In₂Al₂Se₅S (#5) was studied in DFT (r2SCAN) (remark: doubtful: it includes the strain energy of another functional's geometry), where its formation energy referenced to the R32 phases of InAlS₃ and InAlSe₃ equals 2.189 meV/atom.